Simulation summary

GGA-PBEsol run on hexagonal close-packed lanthanum, (0001) facet, 8.9 Å film finished: calculated band gap = 0.00 eV; vs lab value: bulk La (fcc, Fm-3m): band gap = 0 eV (a metal, no gap)
GGA-PBE run on LaAsTe in Pnma finished: calculated energy of the lowest unoccupied state relative to the highest occupied state = 0.105 eV